Q: What does RPBE ΔSCF on r2SCAN+rVV10 geometries give for a surface Al atom (bonded to 6 Ru and 3 Al, and to 2 C and Ru of the adsorbate; 0.1 Å below the adsorbate-free surface's top heavy atom) beside intact adsorbed tricarbonyl(1,3-cyclohexadiene)ruthenium on pristine RuAl(110) (surface coverage 1.00 nm⁻²) (remark: its lab check passed, but had no case like this; its calibration, in a metal, may not carry over)?
A: The core-level Al 2p3/2 binding energy (from the Fermi level, calibrated to one measured line) is 72.45 eV.

Q: What does r2SCAN ΔSCF on r2SCAN+rVV10 geometries give for a surface Al atom (bonded to 2 F and 2 O, and to O of the adsorbate; 1.2 Å below the adsorbate-free surface's top heavy atom) beside adsorbed atomic O on non-crystalline Al2O3 carrying 7.2 fluorine atoms per nm² of surface (surface coverage 0.90 nm⁻²) (remark: its lab check passed, but had no case like this; one small patch, and a learned potential made the glass; the surface is metastable, as it has a lower form; its calibration, in a metal, may not carry over; a bond of the surface opens)?
A: The core-level Al 2p3/2 binding energy (from the vacuum level of the adsorbate-free surface, calibrated to one measured line) is 80.56 eV.